Within PBE+D3(BJ), GaAlB2N4 (P3m1) (at 4 GPa) is found to have a relative volume variation of -6.735 %.

GaAlBN3 (P3m1) (at 4.5 GPa) was studied in DFT (PBE), where its relative volume variation equals -2.033 %.

MgRuP2 (R3m) (at 3 GPa) was studied in DFT (PBE), where its relative volume variation equals -3.359 %.

Within DFT (PBEsol), Hf2GeSiO8 (I-4) (at 12 GPa) is found to have a relative volume variation of -4.348 %.

CoNi7Si4 (P-3m1) (at 10 GPa) was studied in DFT (PBE), where its relative volume variation equals -4.322 %.

hcp elemental ruthenium (at 2.5 GPa) was studied in DFT (PBEsol), where its relative volume variation equals -0.701 %.

RuSn2 (I4/mcm) (at 20 GPa) was studied in DFT (r2SCAN), where its relative volume variation equals -10.71 %.

CoNi2WO6 (R3) (at 8 GPa) was studied in DFT (PBE), where its relative volume variation equals -4.474 %.

Within PBE+D3(BJ), ReWS2Se2 (P3m1) (at 3 GPa) is found to have a relative volume variation of -4.579 %.

Within DFT (PBE), CdIn2Se4 (I-42m) (at 4.5 GPa) is found to have a relative volume variation of -11.73 %.

Within DFT (r2SCAN), Cd3B2Ge3C2 (P-6m2) (at 1.5 GPa) is found to have a relative volume variation of -1.563 %.

Within DFT (PBE), Zn3Ge2 (P4/mbm) (at 16 GPa) is found to have a relative volume variation of -16.53 %.

Within DFT (PBEsol), wurtzite gallium mononitride (at 16 GPa) is found to have a relative volume variation of -6.992 %.

TiNb4C2N3 (R-3m) (at 5 GPa) was studied in DFT (PBE), where its relative volume variation equals -1.644 %.

WMoO6 (P21/m) (at 12 GPa) was studied in DFT (PBE), where its relative volume variation equals -8.008 %.

Sn3Si3C4Ge2 (P3m1) (at 5 GPa) was studied in DFT (PBE), where its relative volume variation equals -4.791 %.